Calculated properties

compound  symmetry  case  theory  mean electron effective mass [electron masses]
AlGaN2  Cm  +2.4% biaxial strain in (001), no Poisson relaxation  DFT (PBE)  0.21
Mg2SSe  Cm  -  DFT-LDA  0.21
AlBN2  Cm  -  DFT (PBEsol)  0.75
SnTi2Sr3O9  P4/mmm  +2.4% axial strain along [100] at fixed cross-section  DFT (PBEsol)  0.63